Calculated properties

r²SCAN+rVV10 run on Ru(0001) with 1.0×10¹⁴ F/cm² on its terrace, etch step *RuF3 + *F → RuF4(g) (the Ru is an adatom, and takes F from the terrace), cell area 1.01 nm² (remark: a structure isn't fully relaxed) finished: Ru-F distance at the transition state (a bond that the reaction forms) = 2.12 Å, Ru-F distance at the transition state (a bond that the reaction breaks, shorter of two) = 3.06 Å, Ru-F distance at the transition state (a bond that the reaction breaks, longer of two) = 4.64 Å, lower bound on the transition state's imaginary frequency = 91 cm-1